Computed values

- BiSbSnTe4, 2D form, +2% equibiaxial in-plane strain: HSE06@PBE computed direct band gap 1.009 eV
- O2SnZn in P4mm: optB88-vdW computed direct band gap 1.898 eV
- CaO6PbTi2 in P4/mmm: RPBE computed direct band gap 1.538 eV
- Al2O6SrZr in R32: PW91 computed direct band gap 3.515 eV